First-principles data

Crystal; System; Functional; Remark; Result
gaseous Mo(CH3O)Cl3; -; r2SCAN-D4//ωB97X-D3(BJ); the singlet is spin-contaminated, so the true gap may be twice this; energy of the singlet relative to the triplet 40.4 kJ/mol
zinc-blende gallium monophosphide; Niᵢ; DD-RSH-CAM; "a lower state may be missing; this method missed its lab check on levels"; emission width at 300 K (electron capture at charge +2) 0.23 eV
gaseous Rh(SiH3)(CO)4; name: tetracarbonyl(silyl)rhodium; ωB97X-D3(BJ); -; largest C-Rh-Si angle 180 degrees
reaction Ru(chd)* → Ru* + chd* on Ru(10-11); chd: 1,3-cyclohexadiene; rev-vdW-DF2; this method puts whole depositions too far uphill; reaction energy (each species adsorbed separately) -0.17 eV